DFT-PBEsol run on In6NPSb4 (Pmm2), Sn substituting for Sb (site 1 of 2), 1 in 8 finished: N(E) within ~0.4 eV of EF = 0.190 states/eV per atom